niobium cobalt nickel boride NbCoNiB2 (I-4m2) by DFT (r2SCAN) → interband imaginary permittivity ε″ at 0.5 eV 40, interband imaginary permittivity ε″ at 0.75 eV 44, interband imaginary permittivity ε″ at 1 eV 34, interband imaginary permittivity ε″ at 1.25 eV 26, interband imaginary permittivity ε″ at 1.5 eV 29, interband imaginary permittivity ε″ at 2 eV 23
Ba2Pd3InGa4 (P-4m2) by DFT (r2SCAN) → absorption cross section per unit volume of a small sphere in water from 400 to 700 nm 27 μm²/μm³, absorption cross section per unit volume of a small sphere in water from 700 to 1350 nm 5.4 μm²/μm³
tantalum iron boride TaFe3B2 (P6/mmm) by DFT (r2SCAN) → orbital-resolved DOS at E_F for Ta 5d (eV⁻¹ per Ta atom) 0.45, orbital-resolved DOS at E_F for Fe 3d (eV⁻¹ per Fe atom) 0.60, orbital-resolved DOS at E_F for B 2p (eV⁻¹ per B atom) 0.15
Na6MnI2Br6 (Fm-3m) by r2SCAN+U+rVV10 → EFG tensor eigenvalue V_zz for Na 0.34 ×10²¹ V/m², sodium electric field gradient (EFG) asymmetry parameter 0.79, absolute value of the nuclear quadrupole coupling constant of sodium 0.862 MHz, highest ν_NQR(Na) 0.474 MHz, EFG tensor eigenvalue V_zz for Mn 0.00 ×10²¹ V/m², EFG tensor eigenvalue V_zz for I 0.00 ×10²¹ V/m²
Y-Zn compound Y7Zn3 (Amm2) by DFT (r2SCAN) → density of states at the Fermi level 1.03 per eV per atom
CsYbP2O7 (P21/c) by DFT (r2SCAN) → occupation n_3p per P atom 1.1, phosphorus 3p band centre (filled states only, valence band top at zero) -5.37 eV, occupation n_2p per O atom 5.0, oxygen 2p band centre (filled states only, valence band top at zero) -2.96 eV
sodium barium neptunium chloride NaBaNpCl6 (P-31c) by r2SCAN+rVV10 → computed direct gap E_g^dir 1.92 eV, computed band gap including spin-orbit coupling 1.76 eV
strontium yttrium manganese oxide Sr3YMn2O8 (Amm2) by r2SCAN+U → magnetic moment per atom 0.50 μB per atom